DFT results

- NbAg2LiSe4 (P-42m): PBE0 computed E_g 2.74 eV
- Pd2SrGeP (I4mm): DFT-LDA DOS within ~0.2 eV of E_F 0.455 states/eV per atom
- Hf6N2O (P-31m): rMS-RPBEl heat of formation -1.32 eV per atom
- TlScGeBr6 (P312), keeping the ScTlGeCl6 lattice: CAM-B3LYP computed minimum direct band gap 6.075 eV
- MnHf2 (I4/mmm): r2SCAN meta-GGA (remark: without LO-TO splitting) top zone-centre optical mode 202 1/cm
- CoAl3 (Cmcm): r2SCAN meta-GGA calculated density 4.324 g/cc, average nearest-neighbor distance 2.519 Å, unit cell dimension a 7.364 Å, lattice constant b 7.859 Å, unit-cell parameter c 3.712 Å, average nearest-neighbor distance at the 12-coordinate Co site 2.650 Å
- Na3Ag2H5 (C2/m): BEEF-vdW atomic volume 17.6 Å3/atom
- ordered In0.5Al0.5P (P-4m2), under 1 GPa: DFT (PBEsol) (remark: without LO-TO splitting) top zone-centre optical mode 428 1/cm
- PbZrO3 (lead(II) zirconate) (Ima2): GW (G₀W₀@r2SCAN) computed minimum direct band gap 2.849 eV
- CdAgCuSiS2Te2 (C2): DFT (PBEsol) min. optical phonon freq. at Γ (imag. as negative) 26.07 1/cm
- BiSc4Ag2AsSe4 (C222): r2SCAN+rVV10+SOC hole effective mass (harmonic mean over directions) 2.173 m_0
- LaAlGe (lanthanum aluminum germanide) (I4_1md): HSE12s DOS within ~0.2 eV of E_F 0.123 states/eV per atom
- AuAgTe2 (P3m1): HSE06 hybrid DFT (remark: without LO-TO splitting) top zone-centre optical mode 149 1/cm
- LuCa2S3 (P-3m1): SCAN+rVV10 atomic volume 21.3 Å3/atom
- MoAlO4 (Cmmm): HSEsol computed E_g 0.00 eV
- In4AlGaN6 (Pm), +2% uniaxial strain along [100]: HSE06 hybrid DFT (remark: without LO-TO splitting) top zone-centre optical mode 688 1/cm